DFT results

Task: estimate the HSE06 result for the neutral Cu vacancy (6-fold site) in Al2 Cu9 Y3 (space group No. 12) (28-atom cell, from the pure elements) (remark: doubtful: it includes the strain energy of another functional's geometry).
Answer: energy of formation 0.74 eV